Calculations on an AlInP2(110) slab (Pmc21) (thickness t = 10.4 Å) with HSE03 yield a calculated E_g^dir of 2.102 eV. In the lab, Al0.5In0.5P (alloy, F-43m) shows a smallest direct gap of 2.61 eV (film, 6e+17 carriers per cm³, p-type cladding layer in laser structure, photoreflectance). With HSE06@PBE, we obtain for Sn2GeSiO8 (C2/m) a calculated largest gap near E_F of 3.381 eV and a calculated energy gap between occupied and unoccupied states of 3.381 eV. Calculations on an Al3As2Sb(11-20) slab (P3m1) (thickness t = 4.1 Å) with HSE06 hybrid DFT yield a calculated E_g of 2.5 eV. With r2SCAN meta-GGA, we obtain for Re8Ti3Zr (P3m1) a density of 14.51 g/cm^3, an average nearest-neighbor distance of 2.690 Å, an a-axis length of 5.190 Å, a unit-cell parameter c of 8.460 Å, a mean interatomic distance between zirconium and its 16 nearest neighbouring atoms of 3.084 Å and a mean interatomic distance between titanium and its 16 nearest neighbouring atoms of 3.066 Å. With AM05, we obtain for AlGa2In2As5 (R3m) a calculated E_g^dir of 0.191 eV. Calculations on H on the O site (H_{O}) in calcite-type CrBO3 (1/24 substitution) with r2SCAN meta-GGA yield an a-axis length of 4.594 Å, a unit-cell parameter c of 14.37 Å, an avg. dopant–NN distance of 1.254 Å and a relative change in mean atomic volume of 1.057 %. Calculations on a Fe5Mn(100) slab (P2/m) (thickness t = 9.6 Å) with r2SCAN meta-GGA yield a DOS within ~0.2 eV of E_F of 0.735 states/eV per atom, a degree of spin polarisation around E_F of -32.05 % and a max. atomic spin moment m_s of 3.019 Bohr magnetons. With SevenNet-l3i5 (machine-learned potential), we obtain for TiV3Pd4Si4 (Pm) a shear modulus (VRH average) of 53.66 GPa, an E_Hill of 146.2 GPa, a maximum zone-centre phonon frequency ω_max of the modelled cell of 407.3 cm-1, a polycrystalline Poisson's ratio ν (Hill average) of 0.362, a polycrystalline longitudinal sound velocity of 5.907 km s⁻¹ and a polycrystalline shear wave velocity of 2.744 km s⁻¹. Calculations on a Cd3Au(111) slab (Pm-3m) (thickness t = 7.4 Å) with revPBE (remark: doubtful: it includes the strain energy of another functional's geometry) yield an E_surf of 0.0 J m⁻². Calculations on RuTiCa2Ba2O8 (Amm2) with DFT (PBE) yield a magnetic moment of 0.1 μ_B/atom. Calculations on Zn3MgCd4Te8 (I-4m2) with DFT (PBEsol) yield a mean atomic volume of 31 Å³/atom. Calculations on Zn6TeSO4 (Cm) with PW91 yield a harmonic average of the effective mass of holes over crystal directions of 2.178 m₀.